{"compound": "cobalt nickel germanide (CoNi3Ge4)", "space_group": "Pm", "system": "neutral point defect Vac_Ge (site 3 of 4), 32-atom cell, from the pure elements", "method": "DFT (r2SCAN)", "formation energy [eV]": 2.57}
{"compound": "BaNpP2O8", "space_group": "C2/c", "system": "neutral point defect Vac_Np, 48-atom cell, from the pure elements", "method": "DFT (r2SCAN)", "remark": "doubtful: it includes the strain energy of another functional's geometry", "formation energy [eV]": 15.67}
{"compound": "Co-Pt-Al compound Co4PtAl5", "space_group": "P4/mmm", "system": "neutral point defect Vac_Co (site 2 of 2), 40-atom cell, from the pure elements", "method": "DFT-PBEsol", "formation energy [eV]": 1.40}
{"compound": "bismuth gallium oxide (BiGaO3)", "space_group": "P2_1/c", "system": "neutral point defect Vac_Ga, 40-atom cell, from the pure elements", "method": "r2SCAN+D4", "remark": "doubtful: it includes the strain energy of another functional's geometry", "formation energy [eV]": 7.71}
{"compound": "Ba2Au3Si", "space_group": "Pmm2", "system": "neutral Si vacancy, 24-atom cell, from the pure elements", "method": "DFT (LDA)", "remark": "doubtful: it includes the strain energy of another functional's geometry", "formation energy [eV]": 1.39}
{"compound": "Pt-Ag-Zn compound Pt12AgZn3", "space_group": "P4/mmm", "system": "neutral point defect Vac_Pt (site 5 of 5), 32-atom cell, from the pure elements", "method": "MACE-MPA-0 (machine-learned potential)", "formation energy [eV]": 1.16}
{"compound": "RhTe6Cl3", "space_group": "R-3c", "system": "neutral point defect Cl_i, 40-atom cell, from the pure elements", "method": "DFT (LDA)", "remark": "doubtful: it includes the strain energy of another functional's geometry", "formation energy [eV]": -0.37}
{"compound": "Sr-Pt-Ga-Sn compound Sr2Pt3Ga4Sn", "space_group": "P-4m2", "system": "neutral point defect Vac_Pt (5-fold site), 30-atom cell, from the pure elements", "method": "PET-OMAD-S (machine-learned potential)", "formation energy [eV]": 1.91}
{"compound": "palladium silver telluride (Pd4Ag3Te)", "space_group": "I4/mmm", "system": "neutral point defect Vac_Pd, 32-atom cell, from the pure elements", "method": "PET-MAD-S 1.6 (machine-learned potential)", "formation energy [eV]": 0.60}
{"compound": "Mo-Rh compound MoRh2", "space_group": "Cmcm", "system": "neutral point defect Vac_Rh (next to 4 Mo and 8 Rh), 36-atom cell, Rh-rich", "method": "SevenNet-0 (machine-learned potential)", "formation energy [eV]": 2.26}
{"compound": "zirconium indium telluride (Zr4InTe8)", "space_group": "R-3m", "system": "neutral point defect In_Te (3-fold site), 26-atom cell, from the pure elements", "method": "DFT (r2SCAN)", "formation energy [eV]": 2.91}
{"compound": "cesium potassium mercury arsenide (Cs2K2HgAs2)", "space_group": "R-3m", "system": "neutral point defect Hg_As, 28-atom cell, from the pure elements", "method": "DFT (r2SCAN)", "formation energy [eV]": 1.96}
{"compound": "Tl2BiAsTe4", "space_group": "P2/m", "system": "neutral point defect Vac_Tl (site 2 of 2), 32-atom cell, from the pure elements", "method": "MACE-MPA-0 (machine-learned potential)", "remark": "doubtful: the cell's symmetry or starting geometry may have kept it from a lower structure", "formation energy [eV]": 0.61}
{"compound": "yttrium zinc nitride (Y4ZnN3)", "space_group": "P6_3/mmc", "system": "neutral point defect N_i, 48-atom cell, from the pure elements", "method": "hybrid DFT (HSE06)", "remark": "doubtful: it includes the strain energy of another functional's geometry", "formation energy [eV]": -0.75}
{"compound": "titanium tantalum aluminum carbide (Ti3Ta2Al2C3)", "space_group": "R3m", "system": "neutral point defect Vac_Ti (site 2 of 3), 40-atom cell, from the pure elements", "method": "hybrid DFT (HSE06)", "remark": "doubtful: it includes the strain energy of another functional's geometry", "formation energy [eV]": 5.25}
{"compound": "ordered Co2Si0.5Ge0.5", "space_group": "Pmc2_1", "system": "neutral point defect Co_Si, 24-atom cell, from the pure elements", "method": "DFT-PBEsol", "formation energy [eV]": 2.18}
{"compound": "Mg3Cd3STe5", "space_group": "P3m1", "system": "neutral Cd vacancy (next to 3 S and 1 Te), 48-atom cell, from the pure elements", "method": "DFT (r2SCAN)", "formation energy [eV]": 3.54}
{"compound": "Pb4SnS4Se", "space_group": "C2/m", "system": "neutral point defect Vac_S (next to 6 Pb), 30-atom cell, from the pure elements", "method": "DFT (r2SCAN)", "formation energy [eV]": 2.40}
{"compound": "Mg3Pd12Ag", "space_group": "P4/mmm", "system": "neutral H interstitial, 32-atom cell, from the pure elements", "method": "SevenNet-l3i5 (machine-learned potential)", "formation energy [eV]": -0.06}
{"compound": "Rb2AsOF5", "space_group": "I4mm", "system": "neutral point defect Vac_Rb, 36-atom cell, from the pure elements", "method": "MACE-MPA-0+D3(BJ) (machine-learned potential)", "formation energy [eV]": 4.61}
{"compound": "lead cadmium tin selenide (Pb2CdSnSe4)", "space_group": "R-3m", "system": "neutral point defect Vac_Se (next to 3 Cd and 3 Pb), 32-atom cell, from the pure elements", "method": "DFT (r2SCAN)", "formation energy [eV]": 2.63}
{"compound": "Zr-Ta-V compound ZrTaV4", "space_group": "F-43m", "system": "neutral antisite vanadium on the Ta sublattice, 24-atom cell, from the pure elements", "method": "r2SCAN+rVV10", "remark": "doubtful: it includes the strain energy of another functional's geometry", "formation energy [eV]": 0.84}
{"compound": "InGa4P4Sb", "space_group": "Imm2", "system": "neutral Ga-on-P antisite (next to 4 Ga), 30-atom cell, from the pure elements", "method": "DFT (r2SCAN)", "formation energy [eV]": 2.27}
{"compound": "Sr2MgRhO6", "space_group": "I4/m", "system": "neutral O vacancy (6-fold site), 30-atom cell, from the pure elements", "method": "DFT-PBEsol", "remark": "not the ground state", "formation energy [eV]": 1.70}